DFT results

Formula & Symmetry & System & Method & Remark & Result \\
\hline
CdZnTe2 & I-42d & Bi on Te's site & r²SCAN+rVV10, against HSE06's band edges & - & acceptor level above the VBM 0.60 eV; depth of the defect's deepest level from the nearer band edge 0.60 eV \\
Ir₂HfSi & Pnma & - & r²SCAN & - & E_form -0.99 eV per atom \\
L12 FePd₃ & - & - & r²SCAN & - & modulus of rigidity 72 GPa; Young modulus 192 GPa \\
RbInTe₂ & I4̄2d & - & r²SCAN & - & crystallographic density Dx 4.48 g/cm^3; ΔE vs. competing phases 49 meV atom⁻¹; cohesive energy (E_coh) 2.78 eV per atom \\
Ba4SbCl5 & Immm & - & HSE & - & calculated Eg 1.93 eV \\
Li₆TlSn & R3̄m & - & r²SCAN+rVV10 & - & modulus of rigidity 18 GPa; Young modulus 45 GPa \\
Y4Ag & I4/m & - & r²SCAN & - & crystallographic density Dx 5.18 g/cm^3; ΔE vs. competing phases 46 meV atom⁻¹; cohesive energy (E_coh) 3.96 eV per atom; density of states at the Fermi level 0.97 per eV per atom \\
CrAsO₄ & I4₁md & (310) surface & r²SCAN+U & - & surface energy per unit area 1.24 J/m2 \\
MnIr₈ & I4/mmm & - & r²SCAN & - & mean E_vac for a set of vacancies 1.89 eV \\
GaGeO3 & C2/c & - & HSE & - & calculated minimum direct energy gap 3.36 eV; crystallographic density Dx 5.16 g/cm^3; ΔE vs. competing phases 236 meV atom⁻¹ \\
Pb₄Sb₃ & R3̄m & (101̄7) surface & r²SCAN+rVV10 & - & surface energy per unit area 0.48 J/m2 \\
Li₄SrN₂ & I4₁/amd & - & derived from HSE06, and from the study of doping limits (r²SCAN, against HSE06's band edges) & - & Fermi energy range ΔEF between the two doping limits 1.98 eV \\
Y₂Mn₂O₇ & Fd3̄m & - & r²SCAN+rVV10 & - & incompressibility 216 GPa \\
Li₅Ni₉P₇ & P6̄ & - & r²SCAN & - & crystallographic density Dx 5.16 g/cm^3; ΔE vs. competing phases -6 meV atom⁻¹; cohesive energy (E_coh) 4.18 eV per atom; density of states at the Fermi level 0.32 per eV per atom \\
K₂TiO₃ & Cmcm & - & HSE & - & net magnetization 0.00 μ_B/atom \\
zircon-type ScVO₄ & I4₁/amd & Sr on the Sc site (Sr_Sc) & the study of a defect (r²SCAN, along one configuration coordinate) & - & FWHM of the defect emission band at 300 K 0.69 eV; total Huang-Rhys (HR) factor of the defect centre 15.9 \\
Ca₂LaRuO₆ & Pc & (113̄) surface & r²SCAN & - & surface energy per unit area 1.21 J/m2 \\
PuAl2Ge & P4/mmm & - & r²SCAN & - & maximum magnetic moment on an individual atom 4.95 μ_B; spontaneous magnetization 0.00 T; magnitude of the spin polarization at the Fermi level 0.00 %; energy gain of the FM state over the most stable alternative spin configuration -269 meV per magnetic atom \\
HoFeSi3 & I4mm & - & r²SCAN & - & crystallographic density Dx 6.55 g/cm^3; ΔE vs. competing phases 47 meV atom⁻¹; density of states at the Fermi level 0.37 per eV per atom \\
LaYTe3 & Fddd & - & derived from a search for surface states (r²SCAN) & may differ on a face or cut of like energy & surface band gap as a percentage of the bulk gap at the semi-local level 97 % \\
Ti4Zn2N & Fd-3m & - & r²SCAN & - & incompressibility 156 GPa \\
La3Cu4Si4 & Immm & - & r²SCAN & - & E_form -0.65 eV per atom \\
Pt₂CuIn & P4/mmm & - & r²SCAN & - & mean atomic volume 15.4 Å3/atom \\
V₇(PO₄)₆ & P1̄ & neutral vanadium monovacancy (v_V) & r²SCAN+U & - & net magnetic moment of the vacancy supercell relative to the pristine supercell 3.41 μ_B \\